DFT results

NbN in P-6m2, interstitial chlorine, lowest-energy site, Cl kicks out N and occupies its site, Cl coordinated by 6 Nb and 9 N, host N displaced off-lattice by DFT-r2SCAN -> Bader charge of Cl -0.94 e, Bader volume of Cl 13.5 Å³
hydroxylated α-Al2O3(0001) termination with 15.3 μ-OH/nm², Cl atom (in Cl2Sb; bonded to Sb; accepting an H bond from O; one of 2 alike) of the adsorbed product of the step O-H* + SbCl3 → O-SbCl2* + HCl, surface coverage 0.73 nm⁻² by r²SCAN on r²SCAN+rVV10 geometries (remark: the product may have lower forms; less sure, as electrons probably drifted into a level that the hole pulls down) -> Bader charge of Cl (with the core hole, counting its charge) 0.06 e, adsorbate's gain of Bader electrons with the core hole (which overstates the charge transfer) 0.20
pristine tungsten (110) substrate, Cl atom (bonded to Si, and to W of the surface; one of 2 alike) of intact adsorbed Si(nPr)Cl3, surface coverage 0.88 nm⁻² by r²SCAN on r²SCAN+rVV10 geometries (remark: at best metastable, as a reacted form is lower) -> Bader charge of Cl (ground state) -0.76 e, Bader charge of Cl (with the core hole, counting its charge) -0.16 e, adsorbate's gain of Bader electrons with the core hole (which overstates the charge transfer) 0.47
AlN(10-10) slab with each top Al terminated by a single NH2 and each top N by a single H, Cl atom (bonded to Si; one of 2 alike) of intact adsorbed SiCl4, surface coverage 1.08 nm⁻² by r²SCAN on r²SCAN+rVV10 geometries -> Bader charge of Cl (ground state) -0.74 e, Bader charge of Cl (with the core hole, counting its charge) 0.02 e, adsorbate's gain of Bader electrons with the core hole (which overstates the charge transfer) 0.15
excess chlorine atom in a-Al60Ti40, in one cell, at the highest saddle of the easiest endless path, with nearby atoms Al 2.24, Ti 2.35, Ti 2.42 Å away by DFT-r2SCAN (remark: a learned potential made the glass) -> Bader charge of Cl -1.04 e, rough partial volume of Cl 28.0 Å³, change in the cell's magnetic moment on adding Cl 1.02 μB, largest displacement of a host atom (one of Al) 2.23 Å
bare TiN(100), Cl atom (bonded to Si, and to Ti of the surface; one of 2 alike) of intact adsorbed SiCl2, coverage 0.86 per nm² by r²SCAN on r²SCAN+rVV10 geometries -> Bader charge of Cl (ground state) -0.78 e, Bader charge of Cl (with the core hole, counting its charge) -0.11 e, adsorbate's gain of Bader electrons with the core hole (which overstates the charge transfer) 0.56
β-Si3N4 (10-10) surface without adsorbates, Cl atom (bonded to Si, and to Si of the surface) of intact adsorbed SiCl4, surface coverage 0.76 nm⁻² by r²SCAN on r²SCAN+rVV10 geometries (remark: at best metastable, as a reacted form is lower) -> Bader charge of Cl (ground state) -0.74 e, Bader charge of Cl (with the core hole, counting its charge) -0.04 e, adsorbate's gain of Bader electrons with the core hole (which overstates the charge transfer) 0.15
hydroxylated m-HfO2(-111) with terminal and bridging OH coverages of 2.3 and 2.3 nm⁻², Cl atom (bonded to S, and to Hf of the surface) of intact adsorbed SOCl2, surface coverage 0.76 nm⁻² by r²SCAN on r²SCAN+rVV10 geometries (remark: partly dissociated, with a bond stretched by over 18%; at best metastable, as a reacted form is lower) -> Bader charge of Cl (ground state) -0.47 e, Bader charge of Cl (with the core hole, counting its charge) 0.09 e, adsorbate's gain of Bader electrons with the core hole (which overstates the charge transfer) 0.23